Calculated properties

compound, space group, case, functional, remark, result
NiAl3 (nickel trialuminide), "C2/m, monoclinic", "(010) face, 8.3 Å thick film", DFT (PBE), -, work function 4.29 eV
TiS, P-6m2, "(11-20) surface, 9.8 Å film", optB88-vdW, doubtful: it includes the strain energy of another functional's geometry, surface energy 1.87 J/m2
Pt2InAs, "Pmn21, orthorhombic", -, DFT (PBEsol), -, lattice constant a 3.709 Å; lattice constant b 6.272 Å; lattice constant c 6.089 Å; density 13.60 g/cm³; mean distance to the nearest neighbour 2.569 Å; shortest distance between two atoms 2.515 Å
OsSbSe(010) slab, "P21/c, monoclinic", 9.5 Å thick film, PET-OMAD-S (machine-learned potential), -, surface energy 1.11 J/m2
NdMn6Si6, P6/mmm, -, DFT (PBE), doubtful, density of states within about 0.4 eV of the Fermi level 1.244 states/eV per atom; spin polarisation near the Fermi level -36.95 %; largest spin moment on one atom 2.956 μB
Ba2SrCdFe2O6, "C2/m, monoclinic", -, DFT (PBE), -, volume 15.8 Å³/atom
Al4N3F3, C2, "(100) surface, 4.1 Å film", PBE0@PBE, -, electron affinity 3.26 eV
BAs (boron arsenide), -, "(110)-oriented film, ca. 14 Å thick", HSE06+D3(BJ), -, calculated smallest direct gap 2.327 eV
ordered In0.5Al0.5P0.5As0.5, "Pmm2, orthorhombic", "point defect Mg(Al), 1 in every 8 substituted", DFT-LDA, -, calculated widest gap near the Fermi level 0.885 eV; calculated gap between filled and empty levels 0.000 eV
LaBN2, "P-1, triclinic", "point defect Vac(B)^× (site 1 of 3), 24-atom supercell, referenced to the pure elements", DFT (PBE), doubtful: it includes the strain energy of another functional's geometry, formation energy 5.38 eV
LiYS2(11-20) slab, "R-3m, rhombohedral", 5.8 Å thick film, DFT (PBEsol), -, mean distance to the nearest neighbour 2.562 Å; distance between the film's outermost nuclei 3.896 Å; shortest distance between two atoms 2.456 Å
ordered Sn0.5Si0.5O2, "C2, monoclinic", -, DFT (PBE), -, volume 18.4 Å³/atom